B2GP-PLYP-D3(BJ)//ωB97X-D3(BJ) gives the gas-phase dissociative ionization e⁻ + TaOCl2 → TaOCl + Cl⁺ + 2 e⁻ (remark: not checked against measurements; a ground state's spin is unsure; lacks the spin-orbit correction) a thermochemical threshold energy at 0 K of 18.27 eV.
RPBE//rev-vdW-DF2 gives NH2 adlayer on Al-terminated Al3Ti(110) (surface cell area 1.4 nm²) (remark: not checked against measurements) a mean formation energy per adsorbate (0.7 per nm², against NH3(g) and H2(g)) of -0.69 eV, a mean formation energy per adsorbate (2.9 per nm², against NH3(g) and H2(g)) of -0.64 eV, a mean formation energy per adsorbate (4.3 per nm², against NH3(g) and H2(g)) of -0.54 eV and a mean formation energy per adsorbate (5.7 per nm², against NH3(g) and H2(g)) of -0.43 eV.
HSE06-D3(BJ)//r2SCAN+rVV10 predicts that MoO2Cl2 adsorbed on a full inhibitor layer of acetylacetone (enol) (bound by Hacac + OH* → C5H7O2* + H2O; 3.6 per nm²), less one molecule per cell, on a-Al2O3 (7.2 OH/nm²) (1.11 nm² supercell) (remark: not checked against measurements; it binds more strongly between the inhibitors; one patch of a glass that a learned potential made; the slab has a lower form) has a molecular adsorption energy (negative if bound) of -0.47 eV.
DD-PBE0 predicts that molecular O2 trapped interstitially in an amorphous In/Ga/Zn oxide, In:Ga:Zn = 2:1:1 (void-edge site that at charge 0 holds end-on triplet O2, distal O not bonded to a metal, proximal O 2.49 Å from Zn, EF at the conduction band bottom, measured against gas-phase O2) (remark: a learned potential made the glass; not checked against measurements, and a related check on crystals missed; without dispersion; one site in one model) has a formation energy (charge 0) of 1.27 eV and a formation energy (charge -1) of 0.49 eV.
HSE06 ΔSCF on r2SCAN geometries predicts that a native O interstitial (O_i) in monoclinic HfZrO4 (HZO) (Pc) (polar orthorhombic phase, Hf and Zr in alternate (001) planes, charge 0, on the O site with 2 Zr at 2.04 to 2.16 Å and 1 Hf at 2.13 Å, atom: O with 1 O at 1.46 Å, 2 Zr at 2.08 to 2.13 Å and 1 Hf at 2.73 Å, bonded to the defect's own O) (remark: such values missed their lab check) has a core-level O 1s binding-energy shift (relative to the same site in the perfect crystal) of 2.61 eV and a core-level O 1s binding-energy shift (relative to the mean over O's sites in the perfect crystal) of 2.37 eV.
r2SCAN-D4//ωB97X-D3(BJ) predicts that the gas-phase dissociative electron attachment e⁻ + SeMe(NCO) → Se(NCO)⁻ + CH3 (remark: not checked against measurements) has a thermochemical threshold energy at 0 K of -0.05 eV.
rev-vdW-DF2 gives SiH3 on NH-covered TiN(111) (θ = 1 ML NH, next-layer N sites) (molecular adsorption, coverage 1.08 nm⁻²) (remark: not checked against measurements; an idealized termination) an adsorption energy (negative if bound) of -1.86 eV.
B3LYP-D4/C-PCM with no outer waters gives the CdF4²⁻ ion in water solution (singlet, tetrahedral structure) a highest harmonic wavenumber of 386 cm-1.
r2SCAN meta-GGA predicts that off-center C on Pd's site in PdAl (P213) has a relaxation volume (216-site supercell) of -2.9 Å³, a distance from the defect atom to the nearest Al atom of 2.10 Å, a displacement of the C defect atom from the center of its site of 1.08 Å and a Bader charge of the C defect atom of -2.05 e.
r2SCAN on r2SCAN+rVV10 geometries gives V_O at the 180° (010) DW in polar o-phase HfO2 (Pca2_1) (with the tetragonal pattern reversed and the polar layers in register, which is locally Pbca, charge 0, defect at (0.25, 0.75, 0.25) of the non-polar parent's cell, 3-fold O site, one defect per 53 Å² of wall, wall moving with oxygen staying in its cation tetrahedron) (remark: not checked against measurements) a barrier for the wall to step through the defect (easier direction) of 1.824 eV, a barrier for the wall to step through the defect (harder direction) of 1.881 eV, a highest overall climb for the wall to pass the defect (easier direction) of 2.076 eV, a highest overall climb for the wall to pass the defect (harder direction) of 2.076 eV and a barrier for the same area of wall without the defect of 2.063 eV.
r2SCAN+rVV10 predicts that the band of the Si-O stretch of OH bonded to Hf and Si (mixed with the motion of the slab's own bonds; one mode per cell) at the reacting site before the step Hf-O-H* + SiH3(NiPr2) → Hf-O-SiH3* + HNiPr2 (earlier: HfCl4 binds at O-H and loses Cl as HCl, then H2O replaces the grafted group's Cl with OH, releasing HCl (three times)) on α-cristobalite SiO2(101) surface with 4.9 single silanol groups per nm² (cell area 1.6 nm²) (remark: not checked against measurements) has an infrared intensity (per cell, field normal to the surface) of 41 km/mol.
rev-vdW-DF2 predicts that Si3H8/C54-TiSi2(111) (Si-terminated) (remark: this method missed its lab check on binding energies; some starts fell apart, so it may be short-lived) has a harmonic free energy of adsorption at 10 Pa (200 °C) of 0.54 eV, a harmonic free energy of adsorption at 10 Pa (300 °C) of 0.83 eV and a harmonic free energy of adsorption at 10 Pa (400 °C) of 1.11 eV.
LAK on r2SCAN geometries predicts that an O atom (bonded to 1 In, 1 Ga and 2 Zn; 2.74 Å from the defect) at an O vacancy (charge 0; the missing O was bonded to 2 In and 2 Zn; nearest metals Zn at 1.7 Å, In at 1.8 Å, In at 2.0 Å, Zn at 2.4 Å and Zn at 3.1 Å) in amorphous multicomponent oxide with In, Ga and Zn cations in a mole ratio of 5:1:6 (remark: such values missed their lab check; a learned potential made the glass) has a quadrupole coupling C_Q of ¹⁷O of 2.50 MHz.
PBE0-D3(BJ)//ωB97X-D3(BJ) gives the gas-phase dissociative ionization e⁻ + RhH(chd) → Rh(chd) + H⁺ + 2 e⁻ (chd: 1,3-cyclohexadiene) (remark: not checked against measurements) a thermochemical threshold energy at 0 K of 16.55 eV.
a collision-limit estimate on CCSD(T)//PBE0-D3(BJ) with Lindemann falloff gives the gas-phase reaction PtF2 → PtF + F (remark: not checked against measurements; spin-orbit coupling is treated only roughly) a log10 of an upper bound on the rate constant in s⁻¹ (300 °C, in 100 Pa of N2) of -28.0.
r2SCAN + dilute-defect thermodynamics gives hexagonal Ti5Si3 (pentatitanium trisilicide) (P63/mcm) (0.2 atomic percent excess titanium) (remark: this method missed its lab check on diffusion in compounds; a lower path may exist; uses lower magnetic states in which it wasn't relaxed) an effective activation energy at 300 °C of diffusion by the Si antisite-vacancy pair, formation plus migration (along c) of 10.17 eV.
r2SCAN+rVV10 predicts that polar orthorhombic (Pca21) ZrO2 with Ce on 6.25% of the cation sites ((001) film at -2% biaxial strain, one quasi-random Zr30Ce2O64 cell) (remark: not checked against measurements) has a theoretical band gap (counting any defect levels) of 2.47 eV.
HSE06 (relaxed in HSE06) gives a substitutional nitrogen impurity (N_O) in amorphous InGaZnO4 prepared by melt quenching at 270 K/ps (oxygen site, nearest neighbors in the defect-free cell: Ga 1.84 Å, Zn 2.05 Å, In 2.14 Å, Zn 2.18 Å) (remark: a learned potential made the glass; not checked against measurements, and a related check on crystals missed; one site in one model) a reaction energy of filling the O vacancy (negative if favourable) (from ½N2, charge 0 when empty and -1 when filled, Fermi level at the conduction band minimum) of -0.20 eV and a reaction energy of filling the O vacancy (negative if favourable) (from ½N2, charge +2 when empty and -1 when filled, Fermi level at the conduction band minimum) of -1.44 eV.
CCSD(T)//ωB97X-D3(BJ) predicts that the gas-phase dissociative electron attachment e⁻ + Mg(NMe2)(OH) → Mg(OH) + NMe2⁻ (remark: not checked against measurements) has a thermochemical threshold energy at 0 K of 2.43 eV.
DLPNO-CCSD(T)/CBS//B3LYP-D4 plus ωB97M-V/SMD solvation gives the Si–Si bond-breaking reaction of NH4⁺/F⁻ with Si(SiH3)F2-SiH3, a cluster model for silicon, in water (microsolvated by 3 additional H2O, c(preassociated etchant) = 1 mol/L, associative path) (remark: this method missed its lab check; the change with temperature is unreliable) a log10 of the Eyring rate per bond in s⁻¹ (80 °C, 1 mol/L of preassociated etchant) of 2.7.
RPBE gives the Σ65 (740)[001] symmetric tilt grain boundary in fcc Cu (remark: not checked against measurements) a work of separation of 2.01 J/m².
LAK predicts that LuAl (Pbcm) (r2SCAN structure, axes c < a < b) has a ballistic conductance per area (across the (001) plane) of 0.407 ×10¹⁵ S/m², a ballistic conductance per area (across the (100) plane) of 0.249 ×10¹⁵ S/m², a ballistic conductance per area (across the (010) plane) of 0.276 ×10¹⁵ S/m², a ballistic conductance per area (across the (110) plane) of 0.268 ×10¹⁵ S/m², a ballistic conductance per area (across the (101) plane) of 0.346 ×10¹⁵ S/m² and a ballistic conductance per area (across the (011) plane) of 0.380 ×10¹⁵ S/m².
r2SCAN meta-GGA predicts that a free-standing wire, 0.63 nm across and running along [001], of tetragonal MoSi2 (molybdenum disilicide) (I4/mmm) (18-atom Mo6Si12 repeat unit, competing spin configuration, largest moment 0.13 μB, sum of moments 0.5 μB) has a relative energy per 18-atom cell (above its nonmagnetic state) of -0.004 eV.
LAK on r2SCAN geometries predicts that an O atom (bonded to 2 In, 1 Ga and 1 Zn; 2.67 Å from the defect) at interstitial H (charge -1; as H on metal; nearest metals Zn at 1.7 Å, Zn at 1.7 Å, In at 3.0 Å, In at 3.2 Å and Ga at 3.3 Å) in amorphous multicomponent oxide with In, Ga and Zn cations in a mole ratio of 3:1:2 (remark: such values missed their lab check; a learned potential made the glass; the structure isn't a minimum in HSE06; usually not the lowest form at this charge; includes a lasting rearrangement of the glass) has a quadrupole coupling C_Q of ¹⁷O of 3.38 MHz.